{"compound": "polar orthorhombic (Pca21) HfO2 with La on 6.25% of the cation sites, Si on 3.12% of the cation sites and compensating vacancies on 1.56% of the O sites", "system": "stress-free, one quasi-random Hf29La2SiO63 cell", "method": "r2SCAN+rVV10", "remark": "not checked against measurements; a more distorted form of the stress-free polar phase is lower", "Hill average of the bulk modulus, KH [GPa]": 210, "GH [GPa]": 99}
{"compound": "amorphous TiO2 with 4.1 OH/nm²", "system": "tricarbonyl(trimethylenemethane)ruthenium adsorbed on a full inhibitor layer of ethanol (bound by EtOH + OH* → C2H5O* + H2O; 4.1 per nm²), less one molecule per cell,, 1.46 nm² supercell", "method": "HSE06-D3(BJ)//r2SCAN+rVV10", "remark": "not checked against measurements; one patch of a glass that a learned potential made", "non-dissociative adsorption energy (negative if bound) [eV]": -0.75}
{"compound": "defect complex of an oxygen vacancy and an added hydrogen atom near the a-Al2O3/a-InGaZnO4 heterointerface", "system": "2.0 Å into the a-Al2O3 from interface 1", "method": "TASK", "remark": "one site in one model; shallow levels aren't counted; the passivant doesn't stay bonded at the defect; includes a wider rearrangement of the stack; its depth differs with its charge", "stable charge state at the VBM of amorphous InGaZnO4 [e]": 3, "stable charge q with the Fermi energy at the amorphous InGaZnO4 conduction-band edge [e]": 1}
{"compound": "[Cu(C3H6NO3)(H2O)2] in aqueous solution", "system": "distorted seesaw, singlet, ligand bound by 1 alcohol OH and 1 amine N, protonated at coordinated alcohol O; ligand, in any protonation state: L-serinate", "method": "B3LYP-D4/C-PCM with no outer waters", "remark": "a structure keeps a stray imaginary mode", "bond distance between the copper centre and the ligand's amine N atom [Å]": 1.982, "bond length from Cu to the ligand's alcohol OH [Å]": 2.521, "r_min(Cu–O_water) [Å]": 2.001, "longest Cu–O(aqua) distance [Å]": 2.344}
{"compound": "a single Mo adatom on two layers of pseudomorphic Ag on W(110)", "method": "DFT (PBEsol)", "remark": "not checked against measurements; the added element's arrangement is assumed", "Ed (hopping, easiest direction) [eV]": 0.314, "adatom–surface atom exchange barrier, Eex [eV]": 0.857}
{"compound": "aqueous conversion of [Mn(C3H4N2)(H2O)5]²⁺ (octahedral, sextet, ligand bound by 1 ring N, protonated at ring N) to [Mn(C3H4N2)(H2O)6]²⁺ (pentagonal bipyramidal, sextet, ligand bound by 1 ring N, protonated at ring N)", "system": "balanced by liquid water; ligand, in any protonation state: imidazole", "method": "ωB97M-V/SMD//B3LYP-D4 with 12 explicit outer waters and a learned potential's vibrations", "remark": "not checked against measurements; unsure by about 10 kJ/mol", "standard Gibbs energy change at 25 °C [kJ/mol]": 35.0}
{"compound": "gaseous SnH3(OiPr)", "system": "name: trihydrido(isopropoxo)tin", "method": "CCSD(T)//ωB97X-D3(BJ)", "remark": "not checked against measurements", "vertical IE [eV]": 9.66, "first adiabatic ionization energy [eV]": 9.07, "electron affinity (adiabatic) [eV]": 0.00, "VDE (anion) [eV]": 1.58}
{"compound": "inward diffusion of F at the Si-terminated TaSi2(10-12) surface", "system": "1.0 F atoms/nm², from its most stable site up to 2.15 Å deep to that 2.15 to 4.3 Å deep", "method": "r2SCAN+rVV10 on rescaled rev-vdW-DF2 geometries", "remark": "not checked against measurements; a host atom moved far off its site; the saddle leads to a state with a displaced host atom", "overall ΔE‡ (no ZPE correction) [eV]": 1.28}
{"compound": "hydroxylated m-ZrO2(-111) with 4.5 bridging OH/nm²", "system": "reaction Ru(PhEt)(Et-chd) → Ru(PhEt)* + Et-chd (Ru(PhEt)(Et-chd) = (1-ethyl-1,4-cyclohexadiene)(ethylbenzene)ruthenium), 1.33 nm² supercell", "method": "ωB97M-V//r2SCAN+rVV10", "remark": "not checked against measurements; a structure isn't fully relaxed", "energy of the adsorbed products relative to the separated reactants [eV]": -0.47, "E(separated products) − E(separated reactants) [eV]": 0.16, "reaction energy between isolated reactants and isolated products, surface annealed [eV]": 0.01, "energy of desorption of the volatile product [eV]": 0.64}
{"compound": "gas-phase reaction Ti(SMe)4 → Ti(SMe)3 + SMe", "method": "a collision-limit estimate on PBE0-D3(BJ)", "remark": "not checked against measurements", "log10 of the upper limit to the high-pressure-limit rate constant (s⁻¹) at 200 °C": -12.7, "log10 of the upper limit to the high-pressure-limit rate constant (s⁻¹) at 300 °C": -7.2, "log10 of the upper limit to the high-pressure-limit rate constant (s⁻¹) at 400 °C": -3.3}
{"compound": "Cr interstitial inside the layer of free-standing monolayer 2H-WS2", "method": "hybrid DFT (HSE06)", "remark": "the same atoms are lower as another defect; such values missed their lab check", "E(1+/0) - E_VBM [eV]": 0.33, "E_CBM - E(1+/0) [eV]": 2.03, "Fermi-level position of the +1/0 charge-state transition, with the vacuum level as zero [eV]": -5.78, "E(0/1-) - E_VBM [eV]": 1.87, "E_CBM - E(0/1-) [eV]": 0.49, "Fermi-level position of the 0/-1 charge-state transition, with the vacuum level as zero [eV]": -4.25}
{"compound": "MoH(cyclo[CCHCHCHCH])(CO)3 adsorbed on Mo(110)", "method": "rev-vdW-DF2", "remark": "some starts fell apart, so it may be short-lived", "maximum C–O bond distance in the adsorbate [Å]": 1.35, "Mo–H bond distance in the adsorbate [Å]": 2.17}
{"compound": "clean Ru(0001)", "system": "reaction Ru(EtCp)(NC4H4) → Ru(EtCp)* + NC4H4* (Ru(EtCp)(NC4H4) = (ethylcyclopentadienyl)(pyrrolyl)ruthenium) at a full inhibitor layer of acetylacetone (enol) (bound by Hacac → C5H7O2* + ½ H2; 2.5 per nm²), less one molecule per cell,, cell footprint 1.57 nm², gas pressure set to 10 Pa", "method": "transition-state theory on rev-vdW-DF2//r2SCAN+rVV10", "remark": "not checked against measurements; the inhibitors move aside, over an unknown barrier; the product can fall back, so it assumes a further step that takes 1 s; with estimated vibrations", "log10 of the net rate per site in s⁻¹ at 150 °C, for this reaction in the absence of competing ones": 1.3, "log10 of the net rate per site in s⁻¹ at 250 °C, for this reaction in the absence of competing ones": -1.3, "log10 of the net rate per site in s⁻¹ at 350 °C, for this reaction in the absence of competing ones": -3.2}
{"compound": "loss of one H atom from adsorbed CH3N(C)CH2CH2N(CH2)CH3 to the Al/Ni-terminated NiAl(110) surface, leaving CH3N(C)CH2CH2N(CH)CH3* and H*", "method": "harmonic transition-state theory on optB88-vdW//rev-vdW-DF2", "remark": "the same calculation in rev-vdW-DF2 missed its lab check on barriers", "200 °C forward rate constant, log10(k/s⁻¹)": 5.5, "300 °C forward rate constant, log10(k/s⁻¹)": 6.8, "400 °C forward rate constant, log10(k/s⁻¹)": 7.7, "300 °C reverse rate constant per site at unit coverages, log10(k/s⁻¹)": 7.6}
{"compound": "the bcc Mo(110) / 4 atomic planes of bcc Ta(110) / bcc Mo(110) junction", "system": "listed from the bottom up, strained by up to 3.1%, close-packed rows parallel", "method": "LAK + Landauer transport", "remark": "the same calculation in r2SCAN missed its lab check on sharp joins of pure metals; an idealized interface", "area-normalized resistance [fΩ m²]": 0.801, "mean electron reflectivity [%]": 46.4, "area-normalized Landauer conductance [×10¹⁵ S/m²]": 0.5794}
{"compound": "single gas-phase pair of neutral Mg and Re atoms", "system": "classical trajectories on the repulsive branch of the lowest potential curve found, at the stated c.m. energy", "method": "scalar-relativistic r2SCAN", "remark": "not checked against measurements", "transport cross-section σtr at E = 100 eV [Å²]": 3.82, "transport cross-section σtr at E = 300 eV [Å²]": 2.28, "transport cross-section σtr at E = 1000 eV [Å²]": 1.16, "transport cross-section σtr at E = 3000 eV [Å²]": 0.586}